Simulation summary

compound  space group  system  method  remark  result
Ag₃In  P6₃/mmc  with the lattice vectors of Pd₃In  MS-PBEl  -  electronic DOS in a window of about ±0.2 eV centered on the Fermi energy 0.264 states/eV per atom
SrCo2As2  I4/mmm  -  r²SCAN  -  electronic DOS in a window of about ±0.2 eV centered on the Fermi energy 0.515 states/eV per atom; near-E_F spin polarization 21.09 %; largest local magnetic moment (spin contribution) 0.738 μ_B
Ti2B  R-3m  -  PBEsol+SOC  -  electronic DOS in a window of about ±0.2 eV centered on the Fermi energy 0.918 states/eV per atom
LaGaAsF  P4/nmm  -  GGA-PBEsol  -  electronic DOS in a window of about ±0.2 eV centered on the Fermi energy 0.474 states/eV per atom
NbPtAl₂  P4/mmm  -1.5% uniaxial deformation along [001]  DFT-LDA  -  electronic DOS in a window of about ±0.2 eV centered on the Fermi energy 0.498 states/eV per atom; ⟨v_F⟩ 4.134 10⁵ m/s
TiS (titanium monosulfide)  P6₃/mmc  sheared by +4.5% between the [112̄0] and [11̄00] axes  HSE  -  electronic DOS in a window of about ±0.2 eV centered on the Fermi energy 0.293 states/eV per atom; ⟨v_F⟩ 3.475 10⁵ m/s; strain energy 4.005 meV atom⁻¹; stress in shear 2.738 GPa
MgMnNi4Au2N2  I4/mmm  -  HISS  not the ground state  electronic DOS in a window of about ±0.2 eV centered on the Fermi energy 0.151 states/eV per atom; near-E_F spin polarization -23.01 %; largest local magnetic moment (spin contribution) 3.604 μ_B
NiCuAl₂  P4/mmm  -  HSE  -  electronic DOS in a window of about ±0.2 eV centered on the Fermi energy 0.169 states/eV per atom; ⟨v_F⟩ 11.74 10⁵ m/s; Hill shear modulus 70.27 GPa; isotropic Young's modulus in the Voigt–Reuss–Hill (VRH) scheme 182.0 GPa; C11 274.3 GPa; C12 44.89 GPa
Pb2Ge3C  Cm  -  r2SCAN+SOC  -  electronic DOS in a window of about ±0.2 eV centered on the Fermi energy 0.111 states/eV per atom
PdNiSn  P4/nmm  -  r2SCAN+rVV10  -  electronic DOS in a window of about ±0.2 eV centered on the Fermi energy 0.250 states/eV per atom
WVSiGe₃  Cm  -  r²SCAN  -  electronic DOS in a window of about ±0.2 eV centered on the Fermi energy 0.347 states/eV per atom; ħω_p (directional average) 3.735 eV; ρ_0λ averaged over transport directions 17.03 10⁻¹⁶ Ω m²
Ca₂LaN₂  R3̄m  -  r2SCAN+rVV10  -  electronic DOS in a window of about ±0.2 eV centered on the Fermi energy 0.160 states/eV per atom